Calculated properties

Within r²SCAN-D4/SMD//B3LYP-D4, water-induced In–As bond scission in aqueous In(OH)₂(H₂O)-AsH₂ (a molecular model of InAs) (hydrolysis pathway, in pure water, 3 extra water molecules treated explicitly) (remark: this method missed its lab check; includes the metal's uptake of water; the metal may hold too few waters) is found to have a free energy of the pre-reaction complex with respect to the isolated reactants at 25 °C of -17.9 kJ mol⁻¹, a Gibbs free energy of TS2 (In–As bond cleavage) relative to the separated reactants at 25 °C of 37.9 kJ mol⁻¹ and a ΔG_PC relative to isolated reactants (T = 25 °C) of 33.2 kJ mol⁻¹.
Si–O scission by 2 HF(aq) in the Si(OH)F₂-OSi(OH)₃ cluster representing SiO₂ (with 3 extra water molecules treated explicitly, 1 mol L⁻¹ preassembled etchant, via an associative pathway) was studied in PBE0-D3(BJ)/SMD//B3LYP-D4 (remark: this method missed its lab check), where its free energy of the pre-reaction complex with respect to the isolated reactants at 25 °C equals 6.6 kJ mol⁻¹, its G_rel of the 1st TS (forming Si–F bond, 25 °C, zero at separated reactants) equals 34.3 kJ mol⁻¹, its Gibbs free energy of the first intermediate (adduct) relative to the separated reactants at 25 °C equals 7.1 kJ mol⁻¹, its Gibbs free energy of TS2 (3 H transfers) relative to the separated reactants at 25 °C equals 16.0 kJ mol⁻¹, its relative Gibbs energy of the adduct INT2 (25 °C, separated reactants as zero) equals 11.1 kJ mol⁻¹ and its ΔG‡ of TS3 for Si–F formation with H transfer at 25 °C, measured from the separated reactants equals 35.0 kJ mol⁻¹.
Within PBE0-D3(BJ)/SMD//B3LYP-D4, aqueous-phase scission of the silicon–oxygen bond in Si(OH)₃-OSi(OSiH₃)₃ (a molecular model for SiO₂) by the HF₂⁻ ion (3 additional explicit H₂O, etchant at 1 mol L⁻¹, associative reaction path) (remark: this method missed its lab check) is found to have a free energy of the pre-reaction complex with respect to the isolated reactants at 25 °C of 4.0 kJ mol⁻¹, a first transition-state free energy with respect to infinitely separated reactants (silicon–fluorine bond formation and hydrogen transfer, 25 °C) of 56.1 kJ mol⁻¹, a Gibbs free energy of the first intermediate (adduct) relative to the separated reactants at 25 °C of 32.0 kJ mol⁻¹, a relative Gibbs energy of the adduct INT2 (25 °C, separated reactants as zero) of 39.0 kJ mol⁻¹, a free energy of the third transition state (Si-O bond breaking) with respect to the isolated reactants at 25 °C of 44.9 kJ mol⁻¹ and a ΔG_PC relative to isolated reactants (T = 25 °C) of 5.6 kJ mol⁻¹.
Within PBE0-D3(BJ)/SMD//B3LYP-D4, the acidic hydrolysis of Si(SiH₃)₃–Cl (a cluster model for Si after halogen-based etching) at its Si–Cl bond by H₃O⁺ in water (4 additional explicit H₂O, etchant at 1 mol L⁻¹, associative reaction path) (remark: this method missed its lab check; probably too high, as the hydronium must stay beside the bond) is found to have a free energy of the pre-reaction complex with respect to the isolated reactants at 25 °C of 31.9 kJ mol⁻¹, a ΔG(INT) vs. separated reactants (adduct, 25 °C) of 47.8 kJ mol⁻¹, a free energy of the second transition state (Si–Cl bond breaking and 2 hydrogen transfers) with respect to the isolated reactants at 25 °C of 51.7 kJ mol⁻¹ and a ΔG_PC relative to isolated reactants (T = 25 °C) of 40.6 kJ mol⁻¹.
Within LC-ωPBE-D3(BJ)/SMD//B3LYP-D4, the aqueous cleavage of the Si-Ge bond of Si(OH)2-Ge on an edge of a ten-atom cage cut from silicon and capped with H, as on a (100) face, with Si elsewhere (a cluster model of SiGe) by F⁻ (3 additional explicit H₂O, etchant at 1 mol L⁻¹, associative reaction path) (remark: this method missed its lab check) is found to have a free energy of the pre-reaction complex with respect to the isolated reactants at 25 °C of 13.7 kJ mol⁻¹, a G_rel of the 1st TS (forming Si–F bond, 25 °C, zero at separated reactants) of 48.7 kJ mol⁻¹, a Gibbs free energy of the first intermediate (adduct) relative to the separated reactants at 25 °C of 37.9 kJ mol⁻¹, a Gibbs free energy of TS2 (Si–Ge bond cleavage) relative to the separated reactants at 25 °C of 39.6 kJ mol⁻¹, a free energy of intermediate 2, with the bond cleaved and a new group on the centre, relative to the isolated reactants at 25 °C of 23.8 kJ mol⁻¹ and a relative Gibbs energy of the third transition state (hydrogen transfer, 25 °C, separated reactants = 0) of 35.5 kJ mol⁻¹.
Within LC-ωPBE-D3(BJ)/SMD//B3LYP-D4, the aqueous cleavage of the Si-O bond of Si(OH)3-OH by OH⁻ (4 further explicit waters, etchant at 1 mol/L, associative path) (remark: this method missed its lab check) is found to have a free energy of the pre-reaction complex with respect to the isolated reactants at 25 °C of -4.0 kJ mol⁻¹, a G_rel of the 1st TS (forming Si–O bond, 25 °C, zero at separated reactants) of 45.7 kJ mol⁻¹, a ΔG(INT) vs. separated reactants (adduct, 25 °C) of 15.8 kJ mol⁻¹, a Gibbs free energy of TS2 (Si–O bond cleavage) relative to the separated reactants at 25 °C of 43.4 kJ mol⁻¹ and a ΔG_PC relative to isolated reactants (T = 25 °C) of -4.8 kJ mol⁻¹.
Within r²SCAN-D4/SMD//B3LYP-D4, the aqueous cleavage of the Si-Ge bond of Si(OH)3-Ge(SiH3)3 (a cluster model of SiGe) by HF (3 further explicit waters, etchant at 1 mol/L, associative path) (remark: this method missed its lab check) is found to have a free energy of the pre-reaction complex with respect to the isolated reactants at 25 °C of 14.9 kJ mol⁻¹, a G_rel of the 1st TS (forming Si–F bond, 25 °C, zero at separated reactants) of 51.1 kJ mol⁻¹, a Gibbs free energy of the first intermediate (adduct) relative to the separated reactants at 25 °C of 30.5 kJ mol⁻¹, a Gibbs free energy of TS2 (Si–Ge bond cleavage) relative to the separated reactants at 25 °C of 32.1 kJ mol⁻¹, a free energy of intermediate 2, with the bond cleaved and a new group on the centre, relative to the isolated reactants at 25 °C of 5.5 kJ mol⁻¹ and a relative Gibbs energy of the third transition state (hydrogen transfer, 25 °C, separated reactants = 0) of 1.9 kJ mol⁻¹.
the aqueous cleavage of the Ge-Ge bond of Ge(OH)3-GeH3 (a cluster model of germanium) by water (helped by NH3) (3 further explicit waters, etchant at 1 mol/L, associative path) was studied in LC-ωPBE-D3(BJ)/SMD//B3LYP-D4 (remark: this method missed its lab check), where its free energy of the pre-reaction complex with respect to the isolated reactants at 25 °C equals 22.8 kJ mol⁻¹, its first transition-state free energy with respect to infinitely separated reactants (germanium–oxygen bond formation and hydrogen transfer, 25 °C) equals 47.6 kJ mol⁻¹, its Gibbs free energy of the first intermediate (adduct) relative to the separated reactants at 25 °C equals 40.7 kJ mol⁻¹, its ΔG_TS2 (Ge-Ge breaking, T = 25 °C, relative to the free reactants) equals 115.3 kJ mol⁻¹, its free energy of intermediate 2, with the bond cleaved and a new group on the centre, relative to the isolated reactants at 25 °C equals 111.4 kJ mol⁻¹ and its relative Gibbs energy of the third transition state (hydrogen transfer, 25 °C, separated reactants = 0) equals 116.7 kJ mol⁻¹.